When MgBa₂S₃ (Pnma) is calculated with r2SCAN+rVV10, the m_h* along c is 0.76 mₑ, the hole effective mass along [100] is 1.7 mₑ and the effective mass of holes in the b direction is 4.2 mₑ.

When RbSb₂Cl₇ (P1̄) is calculated with r2SCAN+rVV10, the calculated direct band gap is 3.70 eV and the calculated band-gap energy (incl. SOC) is 3.52 eV.